At the optB88-vdW on rev-vdW-DF2 geometries level, an ordered monolayer of the phosphonic acid C8H19O3P (R-PO(OH)2 → RPO3* + H2, R = octyl) on bare Ru(0001) substrate (3.17 molecules/nm², 1 per cell) (remark: this kind of calculation missed its lab check; such changes were mostly too negative; noisy by about 0.05 eV) shows a change in work function on coating of -0.92 eV.
According to ωB97M-V without VV10//ωB97X-D3(BJ), gaseous Ru(C2H4) (name: (ethylene)ruthenium) (remark: not checked against measurements) has a mean static electronic polarizability of 9.86 Å³.
At the r2SCAN+rVV10 level, NH3 adsorbed on bare C54-TiSi2(001) (coverage 0.64 per nm², intact) (remark: the thin slab distorts; the surface is metastable, as it has a lower form) shows a net Bader charge on the adsorbate of 0.04 e and a work function change on adsorption of -0.50 eV.
According to RPBE//rev-vdW-DF2, the reaction MoN(CO)* → MoN* + CO* on Mo/N-terminated β-Mo2N(001) (remark: the saddle is mainly another motion than the bond's breaking; the top lies below the separated reactants or products) has an activation barrier from the adsorbed reactant of 0.24 eV.
According to r2SCAN, a Zn atom (bonded to 5 O; to 4 O without the defect; 2.76 Å from the defect) at an O vacancy (charge +2; the missing O was bonded to 3 In and 1 Zn; nearest metals In at 2.4 Å, In at 2.5 Å, In at 2.6 Å, Zn at 2.8 Å and In at 3.5 Å) in In-Ga-Zn oxide (amorphous, 3:1:2 metal atomic ratio) (remark: such values missed their lab check; a learned potential made the glass) has a quadrupole coupling C_Q of ⁶⁷Zn of -21.6 MHz and a field-gradient asymmetry η of 0.50.
At the ωB97M-V/C-PCM//B3LYP-D4 level, the aqueous Ge(OH)$_{3}$-SnH$_{3}$ + F⁻ reaction (Ge–Sn cleavage, GeSn cluster model) (3 added explicit waters, c(etchant) = 1 mol/L, associative path instead of the lowest path located) (remark: this method missed its lab check) shows a Gibbs energy barrier at 25 °C (largest rise from the reactants or any minimum reached first) of 104.8 kJ/mol.
At the r2SCAN level, an O atom (bonded to 1 In and 2 Ga; 3.27 Å from the defect) at interstitial H (charge -1; as H on metal; nearest metals Ga at 1.5 Å, Ga at 2.2 Å, Ga at 2.8 Å, Ga at 3.1 Å and Ga at 3.7 Å) in amorphous In-Ga oxide (In:Ga = 1:2) (remark: not checked against measurements; a learned potential made the glass; usually not the lowest form at this charge; includes a lasting rearrangement of the glass; without the cell's charged background, about 0.2 eV higher per unit of positive charge; with the core hole its sign may differ) shows an initial-state O 1s binding-energy shift (relative to its element's mean in the defect-free film) of -0.62 eV and an initial-state O 1s binding-energy shift (relative to the same atom without the defect) of -0.10 eV.
At the HSE06+D3(BJ)//r2SCAN+rVV10 level, Ni_1 on clean InP(110) (reacted surface configurations included) (remark: the same calculation in r2SCAN+rVV10 missed its lab check; an atom lies within the surface; it reacts with the surface, and a lower structure may well be missing) shows a binding energy against the free atom (positive if bound) of 2.84 eV.